First-principles data

r2SCAN gives scheelite strontium tungstate a Fröhlich α_e of 5.87, a Fröhlich coupling constant for holes of 5.92, a high-frequency dielectric constant ε_∞ used in the polaron model of 3.34, a zero-frequency permittivity ε(0) used in polaron modelling of 8.7 and an average LO phonon energy of 48 meV.

r²SCAN+rVV10 predicts that AgZn2AlSe4 (space group I-4) has a Fröhlich α_e of 0.37, an electron Fröhlich polaron binding energy E_pol of 11.9 meV, a large-polaron mass m_pol (electrons) of 0.152 m_e, a Fröhlich coupling constant for holes of 0.80, a large hole polaron binding energy of 25.51 meV and a phonon-renormalized hole mass (Fröhlich polaron) of 0.732 m_e.

r2SCAN predicts that ordered Cd0.25Zn0.75Se (space group P-43m) has a Fröhlich α_e of 0.39, an electron Fröhlich polaron binding energy E_pol of 11.3 meV, a large-polaron mass m_pol (electrons) of 0.126 m_e, a Fröhlich coupling constant for holes of 0.96, a large hole polaron binding energy of 27.9 meV and a phonon-renormalized hole mass (Fröhlich polaron) of 0.954 m_e.

r2SCAN gives Zn2GeSe4 (space group I-42m) a Fröhlich α_e of 0.474, an electron Fröhlich polaron binding energy E_pol of 13.0 meV, a large-polaron mass m_pol (electrons) of 0.242 m_e, a Fröhlich coupling constant for holes of 1.03, a large hole polaron binding energy of 28.0 meV and an average LO phonon energy of 27 meV.

r²SCAN+rVV10 gives sulvanite copper niobium selenide (space group P-43m) a Fröhlich α_e of 0.11, an electron Fröhlich polaron binding energy E_pol of 3.7 meV, a large-polaron mass m_pol (electrons) of 1.071 m_e, a Fröhlich coupling constant for holes of 0.090, a large hole polaron binding energy of 2.9 meV and a phonon-renormalized hole mass (Fröhlich polaron) of 0.760 m_e.

r2SCAN gives TiSnO4 (space group Cmm2) a Fröhlich α_e of 1.96, an electron Fröhlich polaron binding energy E_pol of 161.0 meV, a large-polaron mass m_pol (electrons) of 1.230 m_e, a Fröhlich coupling constant for holes of 2.76, a large hole polaron binding energy of 228.5 meV and a phonon-renormalized hole mass (Fröhlich polaron) of 2.921 m_e.